DFT results

When Sn2CaSrTeS3 in Pm is calculated with r2SCAN, the volume per atom is 28.8 Å3/atom.
We ran PBEsol on CdPb2S2Se in Cm and found that its volume per atom is 25.6 Å3/atom.
When Ta2CN in Amm2 is calculated with vdW-DF-cx, the volume per atom is 11.7 Å3/atom.
We ran BEEF-vdW on Ti6SeO5 in P-62m and found that its volume per atom is 11.2 Å3/atom.